With ωB97M-V/C-PCM//B3LYP-D4, we obtain for water attack on cluster-modeled SiCN (SiF3-N(CH3)2) with Si-N bond rupture in aqueous solution (in neat water with 3 additional explicit waters, associative route) (remark: this method missed its lab check) a Gibbs free energy of the product complex relative to the separated reactants at 25 °C of -97.2 kJ/mol. Calculations on a Cl atom (bonded to 3 Mo of the surface) of the adsorbed product of the step MoO2Cl2 → MoO2Cl* + Cl* on Mo(110), with half a layer of O in threefold hollows (2×1) (coverage 0.89 per nm²) with r²SCAN ΔSCF on r²SCAN+rVV10 geometries (remark: not checked against measurements; the product may have lower forms) yield a ΔBE(Cl 2p3/2) vs. Cl bonded to Mo in MoO2Cl2(g) (adsorbate-free surface work function Φ added) of -2.61 eV, a Cl 2p3/2 BE shift, initial-state part (adsorbate-free surface WF added, reference: Cl bonded to Mo in gas-phase MoO2Cl2) of 0.19 eV and a Cl 2p3/2 BE shift due to final-state effects, referenced to Cl bound to Mo in MoO2Cl2 vapor (WF of the adsorbate-free surface added to the BE) of -2.80 eV. Calculations on brittle cleavage parallel to the (10-10) crystallographic plane of hexagonal Sc in P6_3/mmc (cleaved between atomic layers spaced 1.92 Å apart) with RPBE on rescaled r²SCAN geometries (remark: not checked against measurements) yield a Griffith work of fracture after relaxation in a 1×1 in-plane cell (both fracture surfaces together) of 2.22 J m-2, an unrelaxed work of separation (both surfaces combined) of 2.31 J m-2 and a maximum traction under rigid separation (estimated at the r2SCAN peak-traction opening) of 10.4 GPa. With HSE06 on r²SCAN geometries, we obtain for an O atom (bonded to 1 In, 2 Ga and 1 Zn; to 1 In and 2 Ga without the defect; 3.55 Å from the defect) at an O vacancy holding one H (charge +1; as H on metal; the missing O was bonded to 2 Ga and 1 Zn; nearest metals Ga at 1.7 Å, Zn at 2.2 Å, Ga at 2.2 Å, Zn at 2.8 Å and Ga at 3.2 Å) in amorphous indium gallium zinc oxide with an atomic ratio of In:Ga:Zn = 2:3:1 (remark: such values missed their lab check; a learned potential made the glass; includes a lasting rearrangement of the glass) a ¹⁷O NMR quadrupolar coupling parameter C_Q of 3.58 MHz. Calculations on the reaction Cd* + 2 F* + SiH4(g) → Cd vacancy + CdHF(g) + SiH3F(g) at a top Cd atom (originally bonded to 7 F) on CdF2 (111) (1.50 nm² slab cell) with HSE06-D3(BJ)//r²SCAN+rVV10 (remark: r2SCAN+rVV10 missed its lab check on which materials etch) yield a net reaction energy per atom removed of 3.03 eV. Calculations on the formation of the [As(H2SiO4)(OH)2]⁻ anion by H⁺ release from aqueous [As(H3SiO4)(OH)2] (ligand, in any protonation state: silicate) with ωB97M-V/SMD//B3LYP-D4 with 12 explicit outer waters (remark: this method missed its lab check; the method's mean absolute error on like measurements is 1.6 log units) yield a dissociation constant (pKa, 25 °C) of 9.3 and a standard Gibbs energy of reaction (Δ_rG°) at 25 °C of 53.3 kJ/mol. With r²SCAN-D4//ωB97X-D3(BJ), we obtain for the reaction of SnCl2 with HBr to form SnBrCl and HCl in the gas phase an enthalpy of reaction at 298 K of -11.2 kJ/mol. With PBE0-D3(BJ) on r²SCAN+rVV10 geometries, we obtain for the reaction Al-O + H2O → Al-OH + H-O of one molecule with one Al-O bond in LaAlO3 with an amorphous structure (attack on Al in one AlO4 unit, breaking a representative 1.73 Å bond to O with 2 Al and 2 La neighbors at 84°, 118° and 131° to that bond) (remark: a learned potential made the glass; the attacked bond doesn't fully break) a calculated zone-center band gap of the transition-state supercell of 6.03 eV and a calculated Γ–Γ gap of the periodic cell in the product configuration of 5.90 eV. Calculations on a Pca2_1 Hf0.5Zr0.5O2 (101) slab in vacuum (8 cation layers) (polar c axis, alternating Hf and Zr planes, 3 O adsorbed as peroxide on each surface per 37 Å² cell) with r²SCAN+rVV10 (remark: not checked against measurements) yield a mean M–(μ_3-O) bond distance on the face with negative bound charge of 2.07 Å, an average Bader charge of O bonded to 3 cations at the negative polar face of -1.28 e, a mean bond length of peroxide O bound to 1 cation (at the polarization's negative face) of 2.01 Å, a mean Bader charge of peroxide O bound to 1 cation (at the polarization's negative face) of -0.56 e, a mean bond length of peroxide O bound to 2 cations (at the polarization's negative face) of 2.20 Å and a mean Bader charge of peroxide O bound to 2 cations (at the polarization's negative face) of -0.65 e. With r²SCAN+rVV10, we obtain for Fe_4 cluster on the clean NiAl(110) surface (not reacted with the substrate) (remark: this method missed its lab check) a flat-lying to heaped or upright conversion energy of 0.53 eV. Calculations on the band of the C-H stretch of CH2 bonded to C and N (the highest in wavenumber of 4 such; one mode per cell) at the reacting site after the step Si-H* + Hf(NEt2)4 → Si-Hf(NEt2)3* + HNEt2 on H-terminated Si(100)-(2×1) (one H per dimer atom) (1.2 nm² per periodic cell) with DFT-PBEsol (remark: the product may have lower forms) yield a d_avg of the bonds involved in the stretching mode of 1.105 Å. Calculations on a complex of one oxygen vacancy and 2 fluorine atoms near the interface of GeO2 on Ge(001) (z = 0.4 Å into amorphous GeO2, with z = 0 at interface 1) with HISS (remark: one site in one model; shallow levels aren't counted) yield a stable charge state throughout the Ge band gap of 0.00 e. Calculations on a Pd atom occupying an Al lattice site in AlN (charge -2, spin 1/2, about Cs symmetry, nucleus: Al with 4 N at 1.89 Å, 5.04 Å from the atom with the most spin) with r²SCAN on HSE06 geometries yield an aluminum-27 nuclear quadrupole coupling eQV_zz/h of 0.19 MHz and a spin density integrated over the atom's Voronoi cell of 0.005 electrons. Calculations on a Ga atom (bonded to 4 O; 3.86 Å from the defect) (the higher in shift of 2 such) at an O vacancy with one H 3.0 Å away (charge -1; as H on metal; the missing O was bonded to 1 In and 2 Zn; the metals nearest to the vacant site are In at 1.5 Å, Zn at 1.7 Å, Zn at 2.6 Å, Ga at 3.1 Å and Zn at 3.1 Å) in amorphous In-Ga-Zn oxide (In:Ga:Zn = 1:1:4) with DFT-r2SCAN (remark: not checked against measurements; a learned potential made the glass; metals trap two of the electrons, and in HSE06 such forms are almost never as stable as charge +1; without the cell's charged background, about 0.2 eV higher per unit of positive charge; with the core hole its sign may differ) yield a Ga 1s BE shift (initial state only) vs. mean Ga BE of the defect-free film of 0.42 eV and an initial-state Ga 1s core-level shift (CLS) from the same atom's binding energy in the pristine structure of -0.03 eV. Calculations on the V_Ni–P complex in cubic Ni3Si in Pm-3m (11 Ni and 1 Si neighbouring P, after migration of one Si from its own sublattice to that of Ni, energy to create the vacancy included, P supplied by P2 gas, Ni removed to a pure Ni reservoir) with DFT-r2SCAN (remark: not checked against measurements) yield an energy of solution ΔE_sol (ZPE not included) of -0.56 eV and a ZPE-corrected solution energy of -0.54 eV. Calculations on a defect pair of the Y vacancy and a N atom occupying an O lattice site in cubic Y2O3 (charge -3, spin 1/2, on the Y site with 6 O at a mean 2.28 Å, about C1 symmetry, nucleus: Y with 1 N at 2.23 Å and 5 O at 2.23 to 2.43 Å, 2.23 Å from the atom with the most spin) with DD-PBE0 on HSE06 geometries yield a spin density integrated over the atom's Voronoi cell of 0.002 electrons.